Calculated properties

Cs2EuNb6Br18 (R-3) / PBEsol+U (remark: without LO-TO splitting) / highest zone-center phonon 294 cm⁻¹
orthorhombic potassium palladium arsenide (K₂PdAs₂) (Cmcm, #63), at a temperature of 300 K / r²SCAN+rVV10 / frequency below which heat is carried (50%) 26 cm-1 / frequency below which heat is carried (90%) 87 cm-1
monoclinic cesium gold sulfide (CsAuS₃) (C2/c, #15), at a temperature of 300 K / r²SCAN+rVV10 / lattice thermal conductivity 0.78 W/(m K) / isotopically pure lattice thermal conductivity 0.78 W/(m K) / lattice thermal conductivity in 100 nm grains 0.69 W/(m K) / lattice thermal diffusivity 0.58 mm²/s / isochoric heat capacity 1.35 MJ/(m³ K) / heat capacity weighted anharmonic linewidth percent of frequency 4.1
triclinic cerium hafnium oxide (CeHf₇O₁₆) (P1, #1) / r2SCAN (remark: without LO-TO splitting) / highest zone-center phonon 729 cm⁻¹
tetragonal magnesium cadmium selenide (MgCdSe₂) (P-4m2, #115) / r²SCAN+rVV10 / rms displacement along one axis at 298 K (Mg) 0.133 Å / rms displacement along one axis at 298 K (Cd) 0.142 Å / rms displacement along one axis at 298 K (Se) 0.125 Å
L12 ScPt₃ (Pm-3m, #221) / PBEsol + SOC / electron phonon coupling lambda 0.30 / three lowest branches share of lambda 41 % / superconducting temperature 0.00 K / superconducting temperature anisotropic 0.00 K / Sommerfeld coefficient with phonon enhancement 9.1 mJ/(K² mol of formula units) / states of both spins at Fermi level 0.75 per eV per atom
rhombohedral magnesium cobalt fluoride (MgCoF₆) (R-3, #148) / r²SCAN+U and HSE06 / strongest infrared line 634 cm-1 / strongest infrared line's intensity 985 km/mol / total infrared intensity 2499 km/mol / highest polar longitudinal frequency 727 cm-1
beta-FeSO₄, at a temperature of 300 K / r²SCAN+U / lattice thermal conductivity (a) 2.9 W/(m K) / lattice thermal conductivity (b) 2.3 W/(m K) / lattice thermal conductivity (c) 2.3 W/(m K)